Computed values

Q: What does r2SCAN give for a vanadium dopant on a Ta site in hexagonal Ta2N (P-31m) (1 out of 18)?
A: The density of states within about 0.4 eV of the Fermi energy is 0.372 states/eV per atom.

Task: estimate the BEEF-vdW result for Mn_Cu in delafossite CuInO2 (1 out of 7) (remark: doubtful: the moment doesn't fit the electron count, so bands are partly filled on this k-mesh).
Answer: net spin magnetisation per cell 4.891 μB and maximum atom-resolved spin moment 4.208 μB

Task: estimate the r2SCAN+D3(BJ)-ATM result for Va_K⁰ (4-fold site) in K3LiIrO4 (C2/c) (supercell size: 36 atoms, reference: pure elements).
Answer: formation enthalpy 2.81 eV

Q: What does rVV10 give for Va_I⁰ (site 2 of 2) in SnI2O6F2 (P2_1) (supercell of 44 atoms)?
A: The net spin magnetisation per cell is 1 μB and the maximum atom-resolved spin moment is 0.308 μB.

Q: What does BEEF-vdW give for a sheet of ordered MoSSe0.5Te0.5 (remark: doubtful)?
A: The ionization potential is 5.32 eV.

Q: What does TM give for the (110) surface of LaPtAs (I4_1md) (5.9 Å slab)?
A: The electron affinity χ is 3.32 eV.

Task: estimate the HISS result for Te_Se (site 1 of 3) in Cr7Se8 (C2/m) (1 out of 16).
Answer: net spin magnetisation per cell 6.406 μB and maximum atom-resolved spin moment 3.529 μB

Task: estimate the r2SCAN result for the (11-20) surface of Fe (P6/mmm) (9.5 Å slab) (remark: doubtful).
Answer: E_surf 2.34 J m-2
When Fe (Im-3m) is measured, the mean surface energy is 1.95 J/m².

Q: What does r2SCAN+D3(BJ) give for Cu2ZnSnO4 (Pmm2)?
A: The density of states within about 0.4 eV of the Fermi energy is 0.148 states/eV per atom, the spin polarization near the Fermi level is -0.54 % and the maximum atom-resolved spin moment is 0.628 μB.

Task: estimate the vdW-DF3-opt2 result for Ga2AsBi (I-42d).
Answer: shear modulus (VRH average) 28.08 GPa, VRH Young's modulus 70.84 GPa, elastic constant C11 76.54 GPa, elastic constant C12 35.85 GPa and elastic constant C13 36.37 GPa

Q: What does r2SCAN give for Va_In⁰ (site 3 of 3) in ordered In0.375Ga0.625As (P1) (supercell of 32 atoms)?
A: The mean outward displacement of first-shell atoms from the defect site is -0.315 Å and the largest host-atom relaxation distance is 0.459 Å.

Task: estimate the PBEsol result for a (001) film of HfZrCuSi4 (about 7 Å thick (on the ordered crystal's own axes), with Ag for the outermost Cu).
Answer: density of states within about 0.2 eV of the Fermi energy 0.408 states/eV per atom